Calculated properties

Cr3Ir (Pm-3n)
functional: r²SCAN+D3
formation energy from the elements: 0.0 eV per atom